Simulation summary

formula & space group & system & functional & remark & result & experiment \\
\hline
SnTe2 & Pa-3 & - & r2SCAN & - & density 5.659 g cm⁻³; mean nearest-neighbor separation 2.921 Å; lattice parameter a 7.599 Å; mean distance between the tin site and the 6 closest atoms 3.205 Å & - \\
Y3Au2Pd3 & P-62m & - & r2SCAN & - & density 9.661 g cm⁻³; mean nearest-neighbor separation 2.847 Å; lattice parameter a 7.111 Å; length of lattice vector c 3.846 Å; mean distance between the palladium site and the 12 closest atoms 3.145 Å & - \\
V4ZrS10 & P-3m1 & - & rev-vdW-DF2 & - & density 3.833 g cm⁻³; mean nearest-neighbor separation 2.399 Å; lattice parameter a 3.294 Å; length of lattice vector c 28.39 Å; mean distance between the vanadium site and the 6 closest atoms 2.372 Å & - \\
Sc2CrCo9 & P4/mmm & - & PBEsol & doubtful & density 8.062 g cm⁻³; mean nearest-neighbor separation 2.466 Å; lattice parameter a 3.584 Å; length of lattice vector c 10.78 Å; mean distance between the cobalt site and the 12 closest atoms 2.538 Å & - \\
Cd3SnSi2O8 & C2/m & - & HSE06 & - & density 5.368 g cm⁻³; mean nearest-neighbor separation 1.836 Å; cell length b 6.274 Å; length of lattice vector c 5.281 Å; β angle of the conventional unit cell 92.34 °; average distance from the Cd site to the atoms in its nearest-neighbour shell 2.335 Å & - \\
LiMgPdPb & F-43m & - & PBEsol & - & density 8.078 g cm⁻³; mean nearest-neighbor separation 2.845 Å; lattice parameter a 6.570 Å; mean distance between the palladium site and the 8 closest atoms 2.845 Å & - \\
Cd2SnSTeSe & Cmcm & - & r2SCAN & - & density 6.407 g cm⁻³; mean nearest-neighbor separation 2.831 Å; lattice parameter a 5.855 Å; cell length b 17.64 Å; length of lattice vector c 5.841 Å; mean distance between the cadmium site and the 6 closest atoms 2.926 Å & - \\
Ca2Pb2SbPAs2 & P1 & - & r2SCAN & - & density 5.274 g cm⁻³; mean nearest-neighbor separation 2.761 Å; lattice parameter a 6.981 Å; cell length b 7.214 Å; length of lattice vector c 9.968 Å; mean distance between the calcium site and the 4 closest atoms 3.010 Å & - \\
VIr & Pm-3m & - & r2SCAN & - & density 14.26 g cm⁻³; mean nearest-neighbor separation 2.640 Å; lattice parameter a 3.048 Å; mean distance between the vanadium site and the 8 closest atoms 2.640 Å & - \\
B1 SrO & - & (110)-plane biaxial strain: +3% & HSE06 & - & density 4.791 g cm⁻³; mean nearest-neighbor separation 2.599 Å; shortest O–neighbor distance in the first coordination shell 2.599 Å; distance from O to its farthest first-shell neighbor 2.661 Å; out-of-plane strain normal to (110) -1.793 % & unstrained SrO (Fm-3m): density = 5.02 g/cm³ \\
AuGaSSe & P3m1 & - & rev-vdW-DF2 & - & density 7.068 g cm⁻³; mean nearest-neighbor separation 2.454 Å; lattice parameter a 3.690 Å; length of lattice vector c 7.527 Å; mean distance between the gold site and the 4 closest atoms 2.528 Å & - \\
Mn4NbPtC2 & Immm & - & PBEsol & - & density 10.57 g cm⁻³; mean nearest-neighbor separation 2.115 Å; lattice parameter a 2.703 Å; cell length b 5.316 Å; length of lattice vector c 11.63 Å; mean distance between the niobium site and the 2 closest atoms 2.370 Å & - \\
TiPdGe & P-6m2 & - & r2SCAN & - & density 8.184 g cm⁻³; mean nearest-neighbor separation 2.602 Å; lattice parameter a 4.279 Å; length of lattice vector c 2.904 Å; mean distance between the palladium site and the 3 closest atoms 2.471 Å & - \\
Y3CoC4 & C2/m & - & r2SCAN & - & density 5.371 g cm⁻³; mean nearest-neighbor separation 1.828 Å; lattice parameter a 16.10 Å; cell length b 3.577 Å; length of lattice vector c 4.062 Å; β angle of the conventional unit cell 99.02 ° & - \\
TiNb3Co2Si4 & C2 & - & r2SCAN & - & density 6.635 g cm⁻³; mean nearest-neighbor separation 2.395 Å; lattice parameter a 6.169 Å; cell length b 7.745 Å; length of lattice vector c 6.167 Å; β angle of the conventional unit cell 109.0 ° & - \\
CuCr4AlSe8 & F-43m & -1% strain applied along the [110] axis & PBEsol & - & density 5.564 g cm⁻³; mean nearest-neighbor separation 2.418 Å; shortest Al–neighbor distance in the first coordination shell 2.407 Å; distance from Al to its farthest first-shell neighbor 2.413 Å; avg. transverse strain ε_T 0.320 % & - \\
Ba2MnSO6 & P4/mmm & - & r2SCAN & not the ground state & density 6.087 g cm⁻³; mean nearest-neighbor separation 2.047 Å; lattice parameter a 3.946 Å; length of lattice vector c 8.017 Å; mean distance between the sulfur site and the 6 closest atoms 1.869 Å & - \\
In4BN2As3 & R3m & - & r2SCAN & - & density 5.970 g cm⁻³; mean nearest-neighbor separation 2.180 Å; lattice parameter a 3.802 Å; length of lattice vector c 48.18 Å; average distance from the N site to the atoms in its nearest-neighbour shell 2.096 Å & - \\
IrTi4Al5 & P4/mmm & - & r2SCAN & - & density 5.496 g cm⁻³; mean nearest-neighbor separation 2.761 Å; lattice parameter a 2.852 Å; length of lattice vector c 19.26 Å; mean distance between the titanium site and the 8 closest atoms 2.847 Å & - \\
Y2Ni3 & Cmce & - & r2SCAN & - & density 6.794 g cm⁻³; mean nearest-neighbor separation 2.581 Å; lattice parameter a 5.081 Å; cell length b 9.069 Å; length of lattice vector c 7.508 Å; mean distance between the yttrium site and the 15 closest atoms 3.110 Å & - \\
Sn3Bi2Se3Te3 & C2/m & - & r2SCAN & - & density 6.733 g cm⁻³; mean nearest-neighbor separation 2.984 Å; lattice parameter a 13.85 Å; cell length b 6.100 Å; length of lattice vector c 8.636 Å; β angle of the conventional unit cell 109.6 ° & - \\
Sr3CaMg4O8 & Pm & - & r2SCAN & - & density 4.252 g cm⁻³; mean nearest-neighbor separation 2.145 Å; lattice parameter a 5.662 Å; cell length b 3.375 Å; length of lattice vector c 10.79 Å; β angle of the conventional unit cell 90.06 ° & - \\
Zr2Ni3Si4 & P-3m1 & - & r2SCAN & - & density 5.640 g cm⁻³; mean nearest-neighbor separation 2.333 Å; lattice parameter a 3.834 Å; length of lattice vector c 10.89 Å; mean distance between the zirconium site and the 3 closest atoms 2.528 Å & - \\
Ni9AuSn2 & P4/mmm & - & PBEsol & - & density 10.82 g cm⁻³; mean nearest-neighbor separation 2.583 Å; lattice parameter a 3.669 Å; length of lattice vector c 10.97 Å; mean distance between the gold site and the 12 closest atoms 2.583 Å & - \\